At the PBE level, a (0001) slab of α-Gd (5.8 Å film) shows a surface energy of 0.8 J/m².
At the PBE level, the (010) surface of Nb2O5 (Pmmn) (12.9 Å film) (remark: doubtful: it includes the strain energy of another functional's geometry) shows a surface energy of 0.5 J/m².
At the PBE level, a (1 1 1) slab of cubic PbF2 (6.8 Å film) (remark: doubtful: it includes the strain energy of another functional's geometry) shows a surface energy of 0.2 J/m².
According to MACE-MPA-0 (machine-learned potential), the (101) surface of Fe2B (I4/mcm) (6.3 Å film) has a surface energy of 2.8 J/m².
According to PBEsol, a (1 1 1) slab of tin fluoride (SnF2) (Fm-3m, #225) (16.7 Å film) has a surface energy of 0.1 J/m².
At the PBEsol level, a (0 0 1) slab of Ru2Al3 intermetallic (I4/mmm, #139) (7.1 Å film) shows a surface energy of 1.5 J/m².
At the Stillinger-Weber (force field) level, a (1 0 0) slab of ordered ZnSe0.6Te0.4 (Imm2, #44) (8.2 Å film) shows a surface energy of 0.8 J/m².
As measured, In (I4/mmm) has a mean surface energy of 0.63 J/m² (generally measured just below the melting point). At the WC level, a (1 0 0) slab of In (I4/mmm, #139) (5.0 Å film) (remark: doubtful: it includes the strain energy of another functional's geometry) shows a surface energy of 0.6 J/m².
According to r2SCAN, a (10-11) slab of indium telluride (In4Te3) (R-3m, #166) (11.1 Å film) (remark: doubtful: it includes the strain energy of another functional's geometry) has a surface energy of 0.3 J/m².
At the PET-OMAD-S (machine-learned potential) level, a (1 1 0) slab of MoGeSi (I4mm, #107) (4.6 Å film) shows a surface energy of 1.9 J/m².
At the vdW-DF level, the (100) surface of TaVP2 (Imm2) (9.7 Å film) (remark: doubtful: it includes the strain energy of another functional's geometry) shows a surface energy of 2.6 J/m².
At the PBEsol level, a (11-20) slab of GaAl4P4As (R3m, #160) (3.9 Å film) shows a surface energy of 0.8 J/m².
According to PBE, a (1 0 0) slab of MnP-type NiSi (Pnma, #62) (7.8 Å film) has a surface energy of 2.1 J/m².
At the PBE level, the (010) surface of CoFe (Cmmm) (8.0 Å film) (remark: doubtful: it includes the strain energy of another functional's geometry) shows a surface energy of 2.9 J/m².
At the PBEsol level, a (0 1 0) slab of Ga3AlPAs3 (Cm, #8) (6.0 Å film) shows a surface energy of 0.8 J/m².
At the PBE level, a (1 1 0) slab of V2CrFe intermetallic (P4/mmm, #123) (4.0 Å film) (remark: doubtful: it includes the strain energy of another functional's geometry) shows a surface energy of 2.8 J/m².
As measured, SiO2 (quartz, P3121) has a mean surface energy of 0.78 J/m² (powder). According to PBE+D3(BJ), a (0001) slab of alpha-quartz SiO2 (P3221, #154) (10.9 Å film) (remark: doubtful: it includes the strain energy of another functional's geometry) has a surface energy of 2.4 J/m².
According to vdW-DF, a (1 0 0) slab of D022 VAl3 (I4/mmm, #139) (9.4 Å film) (remark: doubtful: it includes the strain energy of another functional's geometry) has a surface energy of 1.8 J/m².
At the PBEsol level, a (1 1 0) slab of tetragonal GeS2 (I-42d, #122) (13.8 Å film) shows a surface energy of 0.6 J/m².
According to PBE, a (1 0 0) slab of rutile IrO2 (4.5 Å film) (remark: doubtful: it includes the strain energy of another functional's geometry) has a surface energy of 1.8 J/m².
According to PBEsol+D3(BJ), a (0 1 0) slab of ordered Ga0.2Al0.8As (Cm, #8) (8.0 Å film) (remark: doubtful: it includes the strain energy of another functional's geometry) has a surface energy of 1.0 J/m².
At the PBEsol level, the (001) surface of rock-salt PbTe (Fm-3m) (12.9 Å film) shows a surface energy of 0.2 J/m².
At the PBEsol level, a (1 0 0) slab of cobalt palladium germanide (CoPdGe2) (Pmn21, #31) (5.1 Å film) shows a surface energy of 1.6 J/m².
At the LDA level, a (1 0 0) slab of silver copper sulfide (AgCuS) (Cmcm, #63) (3.9 Å film) (remark: doubtful: it includes the strain energy of another functional's geometry) shows a surface energy of 0.7 J/m².
According to PBEsol, a (11-20) slab of ordered Cd0.5Zn0.5S (R3m, #160) (5.9 Å film) has a surface energy of 0.4 J/m².
At the PBE level, the (010) surface of PtCuSn2 (Pnnm) (7.0 Å film) (remark: doubtful: it includes the strain energy of another functional's geometry) shows a surface energy of 1.0 J/m².
Experimentally, TiO2 (rutile, P42/mnm) has a mean surface energy of 2.2 J/m² (surface enthalpy). According to Buckingham (force field), a (0 0 1) slab of titanium oxide (TiO2) (Pnma, #62) (4.5 Å film) has a surface energy of 0.7 J/m².
At the PBE level, a (1 1 0) slab of Heusler Co2MnGa (Fm-3m, #225) (4.0 Å film) shows a surface energy of 2.0 J/m².
According to LDA, a (1 1 0) slab of manganese cobalt boride (MnCoB4) (Pmm2, #25) (7.1 Å film) (remark: doubtful: it includes the strain energy of another functional's geometry) has a surface energy of 3.0 J/m².
At the LDA level, the (110) surface of YLuN2 (P4/mmm) (4.7 Å film) shows a surface energy of 1.3 J/m².
According to PBE, the (11-20) surface of WP (P-6m2) (6.4 Å film) (remark: doubtful: it includes the strain energy of another functional's geometry) has a surface energy of 2.4 J/m².
At the PBE level, a (11-20) slab of θ-TaN (8.9 Å film) shows a surface energy of 3.1 J/m².